rev-vdW-DF2 predicts that Ni(111) with adsorbed SiH<sub>2</sub>OC(CH<sub>3</sub>)(CHC(CH<sub>3</sub>)(O)) (remark: some starts fell apart, so it may be short-lived) has a O-Si bond length within the adsorbate of 1.69 Å and a longest Si-H bond length within the adsorbate of 1.80 Å.
r2SCAN+rVV10 gives the reaction 1/2 H2(g) → H(surface) on H-adsorbed Pd(111) (θ = 5.1 H/nm², initially adsorbate-free surface) (surface area of 0.79 nm² per cell) (remark: this method missed its lab check; its electronic state is in doubt; r2SCAN+rVV10's magnetism here may be an artefact) a mean reaction energy (from zero up to this coverage) of -0.63 eV and a mean reaction energy (from 3.8 per nm² up to this coverage) of -0.63 eV.
LAK on r2SCAN geometries gives an O atom (bonded to 1 In, 1 Ga and 1 Zn at 1.88 to 2.20 Å) in a-InGaZnO<sub>4</sub> (cooling rate 3 K/ps) (no defects, quench #2) (remark: such values missed their lab check; a learned potential made the glass) a quadrupole coupling C_Q of ¹⁷O of 3.86 MHz.
transition-state theory on r2SCAN+rVV10 predicts that the reaction OH* + FC6H4NH2 → C6H5FN* + H2O on methylated a-SiO<sub>2</sub> slab modeling SiOCH, bearing 2.8 Si-CH<sub>3</sub> groups and 1.4 OH groups per nm² (supercell area 1.45 nm², p<sub>gas</sub> = 10 Pa) (remark: not checked against measurements; one patch of a glass that a learned potential made; the slab may have a lower form; with estimated vibrations) has a Arrhenius activation energy of desorption of the gaseous product (250 °C) of 0.39 eV, a log10 of the prefactor of desorption of the gaseous product in s⁻¹ (250 °C) of 16.4 and a log10 of the rate constant of desorption of the gaseous product in s⁻¹ (250 °C) of 12.6.
B3LYP-D4/C-PCM gives the second intermediate in the aqueous cleavage of the Si-O bond of Si(OH)3-OSi(OH)3 (a cluster model of SiO2) by HF2⁻ with NH4⁺ (3 further explicit waters, etchant at 1 mol/L, its parts already together, associative path; at this point: adduct) a Si-O distance (bond to the leaving group) of 1.882 Å, a Si-F distance (new bond) of 1.698 Å and an angle between the new bond and the bond to the leaving group of 179 degrees.
r2SCAN+rVV10 predicts that the etch step *Hf + *OH + HF(g) → *Hf-F + H2O(g) (HF turning OH into H2O; once the site has reacted with 1 HF) on clean monoclinic HfO<sub>2</sub>(-111) surface (surface area of 1.31 nm² per cell) has a length of the new Hf-F bond in the product of 2.13 Å.
r2SCAN+rVV10 predicts that an O atom (in Cl2OW; bonded to W, and to Si of the surface) of reacted WOCl4 (split into Cl2OW (on Si) and 2 × Cl (on Si)) on clean (100) surface of silicon with p(2×2) ordering of buckled dimers (0.85 nm⁻² coverage) (remark: other products may be lower) has a bond length O-W of 1.85 Å, a bond length O-Si (to the surface) of 1.72 Å and a height above the adsorbate-free surface's top heavy atom of 1.4 Å.
DFT (r2SCAN) gives a-SiOC with 9% C and no H, with a single In interstitial (q = +3, average of the lowest-energy sites of the cells) (remark: this method missed its lab check; the glass is a bond-switching model) a distance from In to its nearest atom of 2.28 Å.